Computed values

Within rev-vdW-DF2, CFO* on Co(0001) is found to have a shortest adsorbate-to-substrate O–Co bond distance of 2.06 Å, a shortest adsorbate-to-substrate C–Co bond distance of 1.86 Å, an O-C bond length of the adsorbed species of 1.25 Å and a C-F bond length of the adsorbed species of 1.36 Å.